Computed values

Q: What does r²SCAN+rVV10 give for an isolated Co adatom on Cu(100) under 3% biaxial tensile strain?
A: The minimum adatom–Cu distance at the TS of the lowest-barrier hop is 2.30 Å, the saddle-point height over the outermost atom of the clean surface, lowest-energy hopping path is 1.74 Å, the QTAIM (Bader) charge at the saddle point of the lowest-barrier hop is 0.16 e and the Hirshfeld spin moment (absolute value) of the diffusing adatom at the top of the lowest hopping barrier is 2.15 Bohr magnetons.